Calculated properties

At the DD-PBE0 on HSE06 geometries level, the Ga_Zn–Li_Zn complex in InGaZnO4 (IGZO) (P2/m) (Ga and Zn ordered in rows, charge +1, spin 1/2, about C1 symmetry, nucleus: O with 1 Ga at 1.92 Å, 1 Li at 2.01 Å and 1 Zn at 2.04 Å, with the most spin) shows an isotropic hyperfine interaction with the oxygen-17 nucleus of -49.5 MHz, a ¹⁷O dipolar hyperfine coupling T (A∥ = a_iso + 2T) of -127 MHz, a ¹⁷O CQ of -13.8 MHz and a N↑ − N↓ in the atom's Voronoi cell of 0.843 electrons. At the DD-r²SCAN level, Cl on S's site in 2H-WS2 (P63/mmc) (net spin 0 μB at charge +1 and 1 μB at charge 0) shows a (1+/0) defect level above the top of the valence band of 1.08 eV and a (1+/0) defect level below the bottom of the conduction band of 0.43 eV.